{"compound": "BaPdAs", "space_group": "P-6m2", "method": "r2SCAN+rVV10", "formation energy [eV/atom]": -1.1}
{"compound": "C8H12FeK2N12", "space_group": "R-3", "method": "r2SCAN and r2SCAN+rVV10", "electronic permittivity": 2.57, "ionic permittivity": 2.21, "refractive index": 1.60, "birefringence": 0.097, "reflectance below the gap": 0.054, "electronic polarisability [Å³ per formula unit]": 33.7}
{"compound": "NaFe(SO4)F·2H2O", "space_group": "P21/m", "method": "HSE06", "electronic permittivity": 2.32, "refractive index": 1.52, "birefringence": 0.039, "reflectance below the gap": 0.043, "electronic polarisability [Å³ per formula unit]": 10.2}
{"compound": "Cu2SiTe2Se", "space_group": "Cmc21", "method": "r²SCAN", "highest phonon frequency [cm-1]": 379, "highest longitudinal phonon frequency at gamma [cm-1]": 371, "mean phonon frequency [cm-1]": 156, "Debye temperature of the mean phonon frequency [K]": 300, "widest phonon gap [cm-1]": 80, "zero point energy [meV/atom]": 29.1}